r²SCAN run on TiRh4Zn3 [P4/mmm, no. 123] finished: ħω_p = 4.54 eV, root mean square (RMS) electron velocity on the Fermi surface = 5.62 ×10⁵ m/s, product of electrical resistivity ρ and carrier mean free path λ = 14.0 ×10⁻¹⁶ Ω m², smallest intraband plasma frequency = 4.38 eV, plasma frequency along the direction where it is highest = 4.61 eV, ρλ along the most favorable axis = 13.4 ×10⁻¹⁶ Ω m²
r²SCAN run on Ba5Zn5In [P-6m2] finished: ħω_p = 2.41 eV, root mean square (RMS) electron velocity on the Fermi surface = 3.23 ×10⁵ m/s, product of electrical resistivity ρ and carrier mean free path λ = 29.8 ×10⁻¹⁶ Ω m², smallest intraband plasma frequency = 1.47 eV, plasma frequency along the direction where it is highest = 2.77 eV, ρλ along the most favorable axis = 23.3 ×10⁻¹⁶ Ω m²
r²SCAN run on Mn3Pt [P6_3/mmc, no. 194] finished: ħω_p = 3.63 eV, root mean square (RMS) electron velocity on the Fermi surface = 3.86 ×10⁵ m/s, product of electrical resistivity ρ and carrier mean free path λ = 16.1 ×10⁻¹⁶ Ω m², smallest intraband plasma frequency = 3.09 eV, plasma frequency along the direction where it is highest = 4.51 eV, ρλ along the most favorable axis = 11.3 ×10⁻¹⁶ Ω m²
r²SCAN run on Y3Rh4Ge4 [Immm, no. 71] finished: ħω_p = 3.11 eV, root mean square (RMS) electron velocity on the Fermi surface = 3.73 ×10⁵ m/s, product of electrical resistivity ρ and carrier mean free path λ = 20.1 ×10⁻¹⁶ Ω m², smallest intraband plasma frequency = 2.26 eV, plasma frequency along the direction where it is highest = 4.04 eV, ρλ along the most favorable axis = 11.6 ×10⁻¹⁶ Ω m²
r²SCAN run on HfFeCoSi2 [I-4m2] finished: ħω_p = 4.16 eV, root mean square (RMS) electron velocity on the Fermi surface = 4.29 ×10⁵ m/s, product of electrical resistivity ρ and carrier mean free path λ = 13.7 ×10⁻¹⁶ Ω m², smallest intraband plasma frequency = 3.63 eV, plasma frequency along the direction where it is highest = 5.05 eV, ρλ along the most favorable axis = 10.3 ×10⁻¹⁶ Ω m²
r2SCAN+rVV10 run on La6Ge2SeS3 [C2/m, no. 12] finished: ħω_p = 3.19 eV, root mean square (RMS) electron velocity on the Fermi surface = 5.72 ×10⁵ m/s, product of electrical resistivity ρ and carrier mean free path λ = 28.4 ×10⁻¹⁶ Ω m², smallest intraband plasma frequency = 3.13 eV, plasma frequency along the direction where it is highest = 3.25 eV, ρλ along the most favorable axis = 27.7 ×10⁻¹⁶ Ω m²
r²SCAN run on La3NiGa3 [C2/m, no. 12] finished: ħω_p = 2.16 eV, root mean square (RMS) electron velocity on the Fermi surface = 2.39 ×10⁵ m/s, product of electrical resistivity ρ and carrier mean free path λ = 27.5 ×10⁻¹⁶ Ω m², smallest intraband plasma frequency = 1.93 eV, plasma frequency along the direction where it is highest = 2.28 eV, ρλ along the most favorable axis = 24.6 ×10⁻¹⁶ Ω m²
r2SCAN+rVV10 run on BaSc2Sb2 [I4/mmm, no. 139] finished: ħω_p = 2.44 eV, root mean square (RMS) electron velocity on the Fermi surface = 3.68 ×10⁵ m/s, product of electrical resistivity ρ and carrier mean free path λ = 32.4 ×10⁻¹⁶ Ω m², smallest intraband plasma frequency = 2.23 eV, plasma frequency along the direction where it is highest = 2.79 eV, ρλ along the most favorable axis = 29.8 ×10⁻¹⁶ Ω m²
r²SCAN run on Zr4FeZn3 [P4/mmm] finished: ħω_p = 2.39 eV, root mean square (RMS) electron velocity on the Fermi surface = 2.77 ×10⁵ m/s, product of electrical resistivity ρ and carrier mean free path λ = 26.4 ×10⁻¹⁶ Ω m², smallest intraband plasma frequency = 1.18 eV, plasma frequency along the direction where it is highest = 2.81 eV, ρλ along the most favorable axis = 19.6 ×10⁻¹⁶ Ω m²
r²SCAN run on PdPtAgSn [F-43m, no. 216] finished: ħω_p = 7.49 eV, root mean square (RMS) electron velocity on the Fermi surface = 9.95 ×10⁵ m/s, product of electrical resistivity ρ and carrier mean free path λ = 8.75 ×10⁻¹⁶ Ω m²
r2SCAN+rVV10 run on Sr3Ir [Cmcm] finished: ħω_p = 2.60 eV, root mean square (RMS) electron velocity on the Fermi surface = 3.88 ×10⁵ m/s, product of electrical resistivity ρ and carrier mean free path λ = 29.5 ×10⁻¹⁶ Ω m², smallest intraband plasma frequency = 2.11 eV, plasma frequency along the direction where it is highest = 3.03 eV, ρλ along the most favorable axis = 21.9 ×10⁻¹⁶ Ω m²
r2SCAN+rVV10 run on Sc5Sb4Te [Immm] finished: ħω_p = 3.03 eV, root mean square (RMS) electron velocity on the Fermi surface = 5.94 ×10⁵ m/s, product of electrical resistivity ρ and carrier mean free path λ = 32.9 ×10⁻¹⁶ Ω m², smallest intraband plasma frequency = 2.79 eV, plasma frequency along the direction where it is highest = 3.27 eV, ρλ along the most favorable axis = 28.7 ×10⁻¹⁶ Ω m²
r²SCAN run on CoRuSi [P4/nmm, no. 129] finished: ħω_p = 3.00 eV, root mean square (RMS) electron velocity on the Fermi surface = 2.44 ×10⁵ m/s, product of electrical resistivity ρ and carrier mean free path λ = 15.7 ×10⁻¹⁶ Ω m², smallest intraband plasma frequency = 2.58 eV, plasma frequency along the direction where it is highest = 3.19 eV, ρλ along the most favorable axis = 12.9 ×10⁻¹⁶ Ω m²
r²SCAN run on LuCuSn [P63mc] finished: ħω_p = 2.33 eV, root mean square (RMS) electron velocity on the Fermi surface = 5.99 ×10⁵ m/s, product of electrical resistivity ρ and carrier mean free path λ = 57.6 ×10⁻¹⁶ Ω m², smallest intraband plasma frequency = 1.56 eV, plasma frequency along the direction where it is highest = 2.64 eV, ρλ along the most favorable axis = 46.4 ×10⁻¹⁶ Ω m²
r²SCAN run on Ti2RuIn [P4/mmm, no. 123] finished: ħω_p = 3.30 eV, root mean square (RMS) electron velocity on the Fermi surface = 2.87 ×10⁵ m/s, product of electrical resistivity ρ and carrier mean free path λ = 13.8 ×10⁻¹⁶ Ω m², smallest intraband plasma frequency = 3.15 eV, plasma frequency along the direction where it is highest = 3.38 eV, ρλ along the most favorable axis = 13.2 ×10⁻¹⁶ Ω m²
r²SCAN run on MgAg4Al [Amm2, no. 38] finished: ħω_p = 7.77 eV, root mean square (RMS) electron velocity on the Fermi surface = 11.9 ×10⁵ m/s, product of electrical resistivity ρ and carrier mean free path λ = 10.1 ×10⁻¹⁶ Ω m², smallest intraband plasma frequency = 7.42 eV, plasma frequency along the direction where it is highest = 8.38 eV, ρλ along the most favorable axis = 9.17 ×10⁻¹⁶ Ω m²